Simulation summary

| Formula | Symmetry | Method | Theoretical electronic band gap [eV] | observed |
|---|---|---|---|---|
| Li4MnO4F | I-4 | HSE | 3.68 | - |
| Cl₃H₃NP | Cm | r2SCAN+D4 | 3.58 | - |
| CsLuTe₂ | P6₃/mmc | HSE | 1.98 | - |
| F₂OTh | I4₁/amd | HSE | 6.97 | - |
| B₂NbOs₃ | P6/mmm | r²SCAN | 0.00 | - |
| Co₂NaO₄ | Pmm2 | r2SCAN+U | 1.41 | - |
| BrMg₂N | P-3m1 | r²SCAN | 1.49 | - |
| V2O2F | I4/mmm | r2SCAN+rVV10 | 0.00 | - |
| Cs4Au2(CN)Cl | Cm | r2SCAN+rVV10 | 2.02 | - |
| Li3CuO2 | Pnnm | r2SCANh | 2.67 | - |
| C₂Na₂Ni | P-3m1 | HSE | 0.44 | - |
| B₅CuS₄ | I-4 | HSE | 2.39 | - |
| ClLuO | Pmmn | GW (G₀W₀@r2SCAN) | 7.30 | - |
| Cs₂F₅KRb₂ | P4₂/m | HSE | 7.31 | - |
| CsH | Fd-3m | r2SCAN+rVV10 | 1.96 | CsH (Fm-3m): band gap = 4.4 eV (at zero pressure) |
| CuF₆K₂Na elpasolite | - | HSE | 4.17 | - |